With ωB97X-D3(BJ), we obtain for gaseous PH2(SMe) (name: (methanethiolato)phosphine) a distance from central P to ligand H of 1.418 Å, a d(P–S) of 2.088 Å, a θ_H-P-H of 94 degrees and a H–P–S interatomic angle of 99 degrees.
With ωB97X-D3(BJ), we obtain for gaseous PH(NHMe)2 (name: bis(methylamino)phosphine) a distance from central P to ligand H of 1.420 Å, a distance from central P to ligand N of 1.692 Å, a H–P–N interatomic angle of 95 degrees and a θ_N-P-N of 112 degrees.
Calculations on gaseous PH2I with PBE0-D3(BJ) yield a r(P-H) between the central atom and the ligand of 1.420 Å, a r(P-I) between the central atom and the ligand of 2.447 Å, an intrinsic atomic orbital partial charge on the central phosphorus of 0.08 e and a Bader charge of the central P atom of 1.19 e.
With ωB97X-D3(BJ), we obtain for gaseous PH2(iPr) (name: isopropylphosphine) a distance from central P to ligand H of 1.420 Å, a distance from central P to ligand C of 1.857 Å, a minimum C-P-H angle of 97 degrees, a largest ∠C–P–H of 98 degrees and a θ_H-P-H of 94 degrees.
With ωB97X-D3(BJ), we obtain for gaseous PH2I⁺ (doublet, cation of: iodophosphine) a distance from central P to ligand H of 1.405 Å, a d(P–I) of 2.291 Å, a θ_H-P-H of 108 degrees and a H–P–I interatomic angle of 110 degrees.
Calculations on gaseous PH2(NiPr2) with PBE0-D3(BJ) yield a r(P-H) between the central atom and the ligand of 1.427 Å, a r(P-N) between the central atom and the ligand of 1.684 Å, an intrinsic atomic orbital partial charge on the central phosphorus of 0.35 e and a Bader charge of the central P atom of 1.77 e.
With ωB97X-D3(BJ), we obtain for gaseous PH(CF3)⁻ (singlet, anion of: hydrido(trifluoromethyl)phosphorus) a d(P–H) of 1.425 Å, a d(P–C) of 1.850 Å and a C–P–H interatomic angle of 91 degrees.
Calculations on gaseous PH(OH)⁺ (singlet, cation of: hydrido(hydroxo)phosphorus) with ωB97X-D3(BJ) yield a distance from central P to ligand H of 1.424 Å, a d(P–O) of 1.551 Å and a H–P–O interatomic angle of 95 degrees.
With ωB97X-D3(BJ), we obtain for gaseous PH2(vinyl) (name: vinylphosphine) a distance from central P to ligand H of 1.418 Å, a distance from central P to ligand C of 1.825 Å, a C–P–H interatomic angle of 98 degrees and a θ_H-P-H of 93 degrees.
Calculations on gaseous PH2Br⁺ (doublet, cation of: bromophosphine) with ωB97X-D3(BJ) yield a distance from central P to ligand H of 1.405 Å, a d(P–Br) of 2.086 Å, a Br–P–H interatomic angle of 111 degrees and a θ_H-P-H of 110 degrees.
With ωB97X-D3(BJ), we obtain for gaseous PHMe⁺ (singlet, cation of: hydrido(methyl)phosphorus) a distance from central P to ligand H of 1.422 Å, a d(P–C) of 1.748 Å and a C–P–H interatomic angle of 97 degrees.
Calculations on gaseous PH2(OiPr)⁺ (doublet, cation of: isopropoxyphosphine) with ωB97X-D3(BJ) yield a distance from central P to ligand H of 1.406 Å, a d(P–O) of 1.543 Å, a θ_H-P-H of 109 degrees, a minimum H-P-O angle of 106 degrees and a largest ∠H–P–O of 113 degrees.
Calculations on gaseous PH2(NHMe)⁺ (doublet, cation of: (methylamino)phosphine) with ωB97X-D3(BJ) yield a distance from central P to ligand H of 1.407 Å, a d(P–N) of 1.643 Å, a θ_H-P-H of 107 degrees and a H–P–N interatomic angle of 105 degrees.
With ωB97X-D3(BJ), we obtain for gaseous PH(iPr) (name: hydrido(isopropyl)phosphorus) a distance from central P to ligand H of 1.424 Å, a distance from central P to ligand C of 1.851 Å and a C–P–H interatomic angle of 95 degrees.
Calculations on gaseous PH(tBu) (name: (tert-butyl)hydridophosphorus) with ωB97X-D3(BJ) yield a distance from central P to ligand H of 1.426 Å, a distance from central P to ligand C of 1.863 Å and a C–P–H interatomic angle of 96 degrees.